Task: estimate the HSE result for cubic Sr2Au (Fm-3m) (remark: doubtful: it includes the strain energy of another functional's geometry).
Answer: formation energy -0.45 eV per atom

Q: What does PET-OMat-S (machine-learned potential) give for cubic ScNi4Ag (F-43m)?
A: The formation energy is -0.31 eV per atom.

Task: estimate the GGA-PBEsol result for Ti4MoCo3 (P4/mmm).
Answer: formation energy -0.34 eV per atom

Task: estimate the DFT-LDA result for orthorhombic Cu2Si2S3O3 (Pmm2) (remark: doubtful: it includes the strain energy of another functional's geometry).
Answer: formation energy -1.13 eV per atom

Q: What does HSE give for orthorhombic In2HfO5 (Cmcm) (remark: doubtful: it includes the strain energy of another functional's geometry)?
A: The formation energy is -2.33 eV per atom.

Task: estimate the GGA-PBEsol result for monoclinic Y2CuAl3 (Cm).
Answer: formation energy -0.47 eV per atom

Task: estimate the GGA-PBEsol result for Mg3BeN2O (P4/mmm).
Answer: formation energy -1.40 eV per atom

Task: estimate the DFT-LDA result for trigonal ZrSn2Te6 (P-31m).
Answer: formation energy -0.32 eV per atom